Simulation summary

Task: estimate the HSE06 result for Li$_5$Ni$_5$O$_{12}$Sn$_2$ (C2).
Answer: calculated band-gap energy 2.34 eV

Task: estimate the DD-RSH-CAM with spin-orbit coupling result for GaNaP (C2/m).
Answer: calculated band-gap energy 1.53 eV

Task: estimate the HSE06 result for ClGe (R-3m).
Answer: calculated band-gap energy 1.00 eV

Task: estimate the DD-RSH-CAM with spin-orbit coupling result for ZnO (F-43m).
Answer: calculated band-gap energy 3.71 eV
Experimentally, it has a band gap of 3.27 eV (zinc blende).

Q: What does r2SCAN+rVV10 give for MnCr2Se4 (C2/m)?
A: The calculated band-gap energy is 0.62 eV.

Q: What does r2SCAN+rVV10 give for CaCuRh (Pnma)?
A: The calculated band-gap energy is 0.00 eV.

Q: What does HSE06 give for BaOSeZn (P6$_3$mc)?
A: The calculated band-gap energy is 3.07 eV.

Task: estimate the r2SCAN result for Sr2RhO4 (I4/mmm).
Answer: calculated band-gap energy 0.00 eV